When the gas-phase dissociative electron attachment e⁻ + YBr2(NH2) → YBr(NH2) + Br⁻ is calculated with ωB97M-V//ωB97X-D3(BJ) (remark: not checked against measurements), the thermochemical threshold at 0 K is 1.52 eV.
When the gas-phase reaction SiH3Me + NH3 → SiH2Me(NH2) + H2 is calculated with r2SCAN-D4//PBE0-D3(BJ), the ΔH_298K for the reaction is -39.0 kJ mol⁻¹.
We ran HSE on P_Si-H_i in α-quartz silicon(IV) oxide (charge +1, spin 1/2, about C1 symmetry, nucleus: P with 3 O at 1.51 to 1.55 Å, part of the defect and with the most spin) (remark: this charge is never the stable one) and found that its N↑ − N↓ in the atom's Voronoi cell is 0.601 electrons, its atomic s spin population ρ_s (PAW sphere) is 0.121 electrons, its p contribution to the site's PAW-sphere spin magnetisation is 0.243 electrons and its atomic d spin population ρ_d (PAW sphere) is 0.042 electrons.
We ran r2SCAN+rVV10 on the reaction H2S(g) → SH* + H* (dissociative adsorption) at two bonded surface atoms (bare Si and bare Si) on Si(110) surface with its remaining dangling bonds terminated by H (1.25 nm² cell) (remark: not checked against measurements) and found that its ΔE_ads before reaction (negative if bound) is -0.87 eV and its energy of reaction, from isolated reactants to product is -2.79 eV.
When an O vacancy near the interface of the (001) face of monoclinic HfO2 on amorphous SiO2 (3.4 Å into the monoclinic HfO2 from interface 1, at a site bonded to 3 Hf) is calculated with TASK (remark: one site in one model; the same calculation in HSE06 missed its lab check), the ε(0/-2) − E_VBM (monoclinic HfO2) is 5.17 eV.
We ran PBE0-D3(BJ)//ωB97X-D3(BJ) on the gas-phase dissociative ionization e⁻ + SiEt(OMe)2 → SiEt(OMe)⁺ + OCH3 + 2 e⁻ (remark: not checked against measurements) and found that its thermochemical threshold at 0 K is 10.89 eV.
We ran rev-vdW-DF2 on the band of the Si-Si stretch of SiH3 bonded to Si (mixed with the motion of the slab's own bonds; one mode per cell) at the reacting site after the step SiH4(g) → SiH3* + H* (at the two atoms of one dimer (bare Si and bare Si)) on clean Si0.75Ge0.25(001)-2×1 (2.4 nm² cell) (remark: not checked against measurements; the product may have lower forms) and found that its infrared intensity per cell for polarization perpendicular to the surface is 0.2 km/mol.
When the reaction CH2CH* → CH2C* + H* on Co(0001) is calculated with harmonic transition-state theory on optB88-vdW//rev-vdW-DF2 (remark: the same calculation in rev-vdW-DF2 missed its lab check on barriers), the log10 of the rate constant of the forward reaction in s⁻¹ at 200 °C is 11.2, the log10 of the rate constant of the forward reaction in s⁻¹ at 300 °C is 11.6, the log10 of the rate constant of the forward reaction in s⁻¹ at 400 °C is 11.8 and the log10 of the site-normalized backward rate constant in s⁻¹ at unit coverages, 300 °C is 8.4.
We ran r2SCAN+rVV10 on w-ZnO:Be with Be at 8.33% of cation sites ((0001) film at -2% biaxial strain, one quasi-random Zn44Be4O48 cell) (remark: not checked against measurements) and found that its kt2 (electromechanical coupling) is 4.7 %.
When the gas-phase reaction GaH2(OEt) → GaH + EtOH is calculated with r2SCAN-D4//PBE0-D3(BJ) (remark: not checked against measurements), the ΔH_298K for the reaction is 147.7 kJ mol⁻¹.
When gaseous MoCl2(NMe2) (name: dichloro(dimethylamido)molybdenum) is calculated with CCSD(T)//ωB97X-D3(BJ) (remark: not checked against measurements; spin-contaminated), the negative-ion vertical detachment energy is 2.16 eV.
We ran ωB97M-V//ωB97X-D3(BJ) on the gas-phase dissociation ZnEt2(NMe3)⁺ → ZnEt(NMe3)⁺ + C2H5 (remark: not checked against measurements) and found that its reaction energy for dissociation at 0 K is 0.54 eV.
When orthorhombic B3V2 (Cmcm) is calculated with HSE (remark: not checked against measurements), the ballistic-limit conductance per cross-sectional area, current crossing the (111) plane is 0.752 ×10¹⁵ S/m² and the direction-averaged specific Sharvin conductance is 0.728 ×10¹⁵ S/m².
When an O atom (bonded to 3 Ga; 2.85 Å from the defect) at interstitial H (charge +1; as a hydroxyl; nearest metals Ga at 2.4 Å, Ga at 2.6 Å, Zn at 2.6 Å, Zn at 2.6 Å and Zn at 2.6 Å) in amorphous oxide of Ga and Zn in the atomic ratio 1:1 is calculated with HSE06 on r2SCAN geometries (remark: such values missed their lab check; a learned potential made the glass; includes a lasting rearrangement of the glass), the ¹⁷O QCC (C_Q) is 5.78 MHz.
We ran r2SCAN+rVV10 on the reaction Ru(PhEt)(Et-chd) → Ru(PhEt)* + Et-chd* (Ru(PhEt)(Et-chd) = (1-ethyl-1,4-cyclohexadiene)(ethylbenzene)ruthenium) on bare W(110) (1.13 nm² cell) (remark: this method missed its lab check on barriers; crowded by its periodic images; from a constrained structure, not a true saddle; the adsorbed molecule has a nearly broken bond) and found that its activation barrier from the adsorbed state is 0.82 eV.
We ran HSE on Al_Ta in the TaN(001)/a-HfO2/TaN(001) stack (in the electrode's outer plane at interface 1, at a site bonded to 5 N + 1 O, 8.0×10¹³ per cm²) (remark: one site in one model) and found that its Bader partial charge of Al is 2.49 e.
We ran r2SCAN+rVV10 on an N atom (bonded to 2 H and C, and to Ti of the surface) of intact adsorbed BuNH2 on bare TiN(100) (coverage 0.86 per nm²) and found that its d(N–H) is 1.02 Å, its d(N–C) is 1.48 Å, its N(adsorbate)-Ti(surface) bond distance is 2.31 Å and its height above the topmost non-hydrogen atom of the adsorbate-free surface is 2.2 Å.
We ran rev-vdW-DF2 on Cl on Sb's site in free-standing monolayer antimonene (buckled honeycomb) and found that its lowest-energy charge state for a mid-gap Fermi level is 0.00 e.
We ran r2SCAN-D4//ωB97X-D3(BJ) on gaseous Mo(OEt) (name: ethoxomolybdenum) (remark: not checked against measurements) and found that its adiabatic ionization energy is 7.05 eV, its EA_v is 0.43 eV, its adiabatic electron affinity EA_ad is 0.48 eV and its negative-ion vertical detachment energy is 0.50 eV.
We ran HSE on an O vacancy (charge +1; the missing O was bonded to 2 Ga and 1 Zn; nearest metals Ga at 1.5 Å, Ga at 1.8 Å, Zn at 2.0 Å, In at 3.2 Å and Zn at 3.2 Å) in amorphous In-Ga-Zn-O (In:Ga:Zn = 1:1:2) (remark: not checked against measurements; a learned potential made the glass; the structure isn't a minimum in HSE06) and found that its energy above the average of the two neighbouring charge states (positive values indicate a form that is never stable) is 1.23 eV.
When an isolated Rb⁰–Sb⁰ atom pair (lowest electronic state found, head-on collision, by centre-of-mass energy) is calculated with scalar-relativistic MP2 (remark: not checked against measurements), the minimum internuclear distance at a collision energy of 1 eV is 2.515 Å, the minimum internuclear distance at a collision energy of 3 eV is 2.230 Å, the minimum internuclear distance at a collision energy of 10 eV is 1.865 Å, the minimum internuclear distance at a collision energy of 30 eV is 1.555 Å, the minimum internuclear distance at a collision energy of 100 eV is 1.223 Å and the minimum internuclear distance at a collision energy of 300 eV is 0.943 Å.
When the aqueous cleavage of the Si-O bond of Si(OH)2(O⁻)-OSiH3 (a cluster model of SiO2 in an alkali) by HF (3 further explicit waters, etchant at 1 mol/L, associative path) is calculated with ωB97M-V/SMD//B3LYP-D4 (remark: this method missed its lab check), the gas-phase electronic term ΔE‡_gas of the Gibbs energy of activation at 25 °C is 36.4 kJ mol⁻¹, the continuum solvation contribution to the Gibbs energy of activation at 25 °C is 6.0 kJ mol⁻¹, the zero-point vibrational energy (ZPVE) contribution to the Gibbs energy of activation at 25 °C is -0.8 kJ mol⁻¹, the thermal correction to ΔH‡ at 25 °C (ZPE not included) is -0.9 kJ mol⁻¹ and the entropic contribution (−TΔS‡) to the Gibbs free energy of activation at 25 °C is 3.1 kJ mol⁻¹.
When an isolated Rh adatom at the A step of stepped Cu(111) (square microfacet) is calculated with transition-state theory on RPBE with r2SCAN+rVV10's prefactor (remark: the same calculation in r2SCAN+rVV10 missed its lab check on barriers; the adatom is metastable, as it's lower once it enters or rearranges the surface), the hop-over (roll-over) step-descent rate per path at 25 °C is 0.00089 s⁻¹, the hop-over (roll-over) step-descent rate per path at 100 °C is 1.2 s⁻¹, the hop-over (roll-over) step-descent rate per path at 250 °C is 4000 s⁻¹ and the hop-over (roll-over) step-descent rate per path at 400 °C is 370000 s⁻¹.
We ran HSE on Si_Hf-H_i in m-hafnium(IV) oxide (in its lowest form at each charge) (remark: not checked against measurements) and found that its lowest principal elastic dipole moment at charge +1 and E_F = E_v (positive sign: defect expands the lattice) is -2.8 eV, its middle eigenvalue of the elastic dipole tensor, charge state +1, E_F at the valence band maximum (positive for lattice expansion) is 7.0 eV and its largest elastic dipole eigenvalue at charge +1, Fermi energy at the valence-band maximum (positive if the lattice expands) is 13.2 eV.